Simulation summary

Formula  Symmetry  Case  Theory  Remark  Calculated widest band gap in the vicinity of the Fermi level [eV]
monoclinic GaAl6As7  Cm, no. 8  neutral Va_As center (site 6 of 7), 42-atom cell  r2SCAN  doubtful  0.482